DFT results

Within r²SCAN, Ta2Ni3 [P4/nmm] is found to have a calculated band gap of 0.00 eV.
LaHBrF [R-3m] was studied in HSE06, where its calculated band gap equals 5.42 eV.